We ran HSE on a neutral titanium monovacancy in tetragonal Pt9 Ti2 Zn1 [P4/mmm] (relative to the pure elements, supercell of 24 atoms) (remark: doubtful: it includes the strain energy of another functional's geometry) and found that its formation energy E_f is 5.15 eV. We ran TPSS on a neutral Al vacancy (next to 6 Al and 6 Ti) in TiAl2 [I41/amd] (24-atom cell, Ti-rich) (remark: doubtful: it includes the strain energy of another functional's geometry) and found that its formation energy E_f is 1.88 eV. When a neutral Zr vacancy (site 1 of 2) in Hf4Zr3N7 [C2/m] (42-atom cell, from the pure elements) is calculated with r²SCAN, the formation energy E_f is 2.18 eV. We ran PET-MAD-S 1.6 (machine-learned potential) on a neutral Sb vacancy (site 4 of 5) in In7P2Sb5 [P1] (28-atom cell, from the pure elements) and found that its formation energy E_f is 2.37 eV. We ran r2SCAN+rVV10 on a neutral Al-on-Rh antisite in Hf3Rh2NiInAl2 [Cm] (27-atom cell, from the pure elements) and found that its formation energy E_f is 1.52 eV. We ran r2SCAN+SOC on a neutral rhodium monovacancy in rhombohedral Au1 La2 Rh3 [R-3m] (relative to the pure elements, supercell of 24 atoms) and found that its formation energy E_f is 1.87 eV. We ran HSE on a neutral Ti-on-Zn antisite in Sc2TiZnN [P4/mmm] (30-atom cell, from the pure elements) (remark: doubtful: it includes the strain energy of another functional's geometry) and found that its formation energy E_f is 1.90 eV. We ran r²SCAN on a neutral Ge vacancy in RuNiGe4 [Fmmm] (24-atom cell, from the pure elements) and found that its formation energy E_f is 1.01 eV. We ran vdW-DF2 on a neutral nickel monovacancy (site 1 of 3) in trigonal Al6 Co1 Ni3 Ru2 [P3m1] (relative to the pure elements, supercell of 36 atoms) (remark: doubtful: it includes the strain energy of another functional's geometry) and found that its formation energy E_f is 0.39 eV. We ran r2SCAN+rVV10 on a neutral Li vacancy in CsLiSeO4 [F-43m] (56-atom cell, from the pure elements) and found that its formation energy E_f is 5.77 eV. When neutral hydrogen at an interstitial site in β-mercury (relative to the pure elements, supercell of 32 atoms) is calculated with PET-MAD-S 1.6 (machine-learned potential) (remark: doubtful: it relaxed to a cell whose proportions differ from the given one's by over 8%), the formation energy E_f is 0.95 eV. When neutral carbon at an interstitial site in tetragonal Ga5 Hf1 Ru1 [P4/mmm] (relative to the pure elements, supercell of 28 atoms) is calculated with GGA-PBEsol, the formation energy E_f is 1.49 eV. We ran GGA-PBEsol on neutral hydrogen at an interstitial site in tetragonal SrNbO3 (relative to the pure elements, supercell of 30 atoms) and found that its formation energy E_f is 1.05 eV. We ran SevenNet-0 (machine-learned potential) on a neutral oxygen monovacancy (site 2 of 6) in orthorhombic ordered Mg0.5Zn0.5O [Pmm2] (relative to the pure elements, supercell of 32 atoms) and found that its formation energy E_f is 4.98 eV. When a neutral Ga vacancy in LaCuGa [P31m] (27-atom cell, from the pure elements) is calculated with N12 (remark: doubtful: it includes the strain energy of another functional's geometry), the formation energy E_f is 2.40 eV. We ran r²SCAN on a neutral titanium monovacancy in rhombohedral C2 N2 Nb3 Ti1 [R3m] (relative to the pure elements, supercell of 32 atoms) and found that its formation energy E_f is 4.92 eV. When a neutral tin antisite on the zirconium site in hexagonal Hf1 N1 Sn1 Zr1 [P-6m2] (relative to the pure elements, supercell of 32 atoms) is calculated with SevenNet-0 (machine-learned potential), the formation energy E_f is 2.49 eV. When a neutral gallium monovacancy (site 2 of 3) in tetragonal Au3 Ga4 La2 Mg1 [P-4m2] (relative to the pure elements, supercell of 30 atoms) is calculated with r2SCAN+SOC (remark: doubtful: it includes the strain energy of another functional's geometry), the formation energy E_f is 1.50 eV. We ran PET-MAD-S 1.6 (machine-learned potential) on a neutral silicon monovacancy (next to 4 Hf, 1 Si and 4 Ta) in monoclinic Hf2 Si4 Ta3 [P21/c] (relative to the pure elements, supercell of 36 atoms) and found that its formation energy E_f is 2.68 eV. When a neutral Se-on-Te antisite (site 5 of 6) in MgZn7Se2Te6 [P1] (32-atom cell, from the pure elements) is calculated with HSE, the formation energy E_f is -0.64 eV. When a neutral platinum monovacancy (next to 1 S, 3 Se and 2 Te) in monoclinic ordered PtS0.25Se1.25Te0.5 [Pm] (relative to the pure elements, supercell of 24 atoms) is calculated with optB88-vdW (remark: doubtful: it includes the strain energy of another functional's geometry), the formation energy E_f is 2.10 eV. We ran mBEEF on a neutral palladium antisite on the tin site (site 2 of 2) in tetragonal Au1 Pd15 Sn4 [P4/mmm] (relative to the pure elements, supercell of 40 atoms) (remark: doubtful: it includes the strain energy of another functional's geometry) and found that its formation energy E_f is 2.31 eV. We ran GGA-PBEsol on a neutral W vacancy in WMo7 [R-3m] (32-atom cell, Mo-rich) and found that its formation energy E_f is 2.99 eV. We ran SevenNet-l3i5 (machine-learned potential) on a neutral native phosphorus interstitial in monoclinic Hf1 P1 Te1 [C2/m] (relative to the pure elements, supercell of 30 atoms) (remark: doubtful: it relaxed to a cell whose proportions differ from the given one's by over 8%) and found that its formation energy E_f is 2.06 eV. When a neutral silver monovacancy (site 1 of 3) in orthorhombic Ag5 Bi1 Sc6 [Immm] (relative to the pure elements, supercell of 24 atoms) is calculated with r²SCAN, the formation energy E_f is 1.24 eV. When a neutral sulfur monovacancy (next to 1 Mn and 2 Sn) in monoclinic Mn2 S6 Sn1 [C2/m] (relative to the pure elements, supercell of 27 atoms) is calculated with LDA (remark: doubtful: it includes the strain energy of another functional's geometry), the formation energy E_f is 1.54 eV. We ran r2SCAN+D4+SOC on a neutral silver monovacancy (site 1 of 2) in orthorhombic Ag4 Al1 Au1 [Cmmm] (relative to the pure elements, supercell of 36 atoms) (remark: doubtful: it includes the strain energy of another functional's geometry) and found that its formation energy E_f is 0.86 eV. We ran r²SCAN on a neutral silver monovacancy (site 2 of 3) in orthorhombic Ag5 Au6 Ge1 [Immm] (relative to the pure elements, supercell of 36 atoms) and found that its formation energy E_f is 0.45 eV. We ran PET-MAD-S 1.6 (machine-learned potential) on a neutral native calcium interstitial in tetragonal ordered Sr0.25Ca0.75Au [P4/mmm] (relative to the pure elements, supercell of 32 atoms) and found that its formation energy E_f is 2.54 eV. We ran r²SCAN on a neutral silicon monovacancy (site 3 of 5) in monoclinic ordered Ge0.6875Si0.3125 [Cm] (Ge-rich limit, 48-atom supercell) (remark: doubtful) and found that its formation energy E_f is 2.97 eV. We ran AM05 on a neutral Ga vacancy in ScGa2AlN4 [P-4m2] (32-atom cell, from the pure elements) (remark: doubtful: it includes the strain energy of another functional's geometry) and found that its formation energy E_f is 6.45 eV. When neutral oxygen at an interstitial site in hexagonal As2 Ba3 Ca3 P4 [P-62m] (relative to the pure elements, supercell of 36 atoms) is calculated with r²SCAN, the formation energy E_f is -3.44 eV.